Computed values

When IrNb9Se20 (P-1) is calculated with r2SCAN+rVV10, the energy of formation is -0.89 eV/atom. We ran r2SCAN meta-GGA on AuNiSb2 (No. 164) and found that its energy of formation is -0.14 eV/atom. We ran r2SCAN meta-GGA on Y2Bi (I4/mmm) and found that its energy of formation is -0.74 eV/atom. We ran r2SCAN meta-GGA on GeIr2Y2 (No. 71) and found that its energy of formation is -0.92 eV/atom. We ran r2SCAN+rVV10 on BaSe2Tl2 (No. 166) and found that its energy of formation is -1.21 eV/atom. When BaTbAgTe3 (Cmcm) is calculated with r2SCAN meta-GGA, the energy of formation is -1.50 eV/atom. We ran r2SCAN meta-GGA on Ge6Mn6Nd (No. 38) and found that its energy of formation is -0.26 eV/atom. We ran r2SCAN+rVV10 on CuSSb (No. 62) and found that its energy of formation is -0.19 eV/atom.